DFT results

With DFT (r2SCAN), we obtain for LaBiO2S (P21/m) a hole mass (at 7° from [101]) of 0.48 m_e, a hole mass (along b) of 3.7 m_e and a hole mass (at 17° from [10−1]) of 4.4 m_e.

With r2SCAN+rVV10, we obtain for Cs2ThI5Cl (I4mm, no. 107) a hole mass (in the ab plane) of 1.5 m_e and a hole mass (along c) of 0.85 m_e.